[DFT-r2SCAN] AlPtLi2 [No. 216]: shear modulus G = 41 GPa, Young's modulus (Y) = 106 GPa
[r2SCAN+rVV10] ReCu2Cl6 [No. 14]: shear modulus G = 12 GPa, Young's modulus (Y) = 30 GPa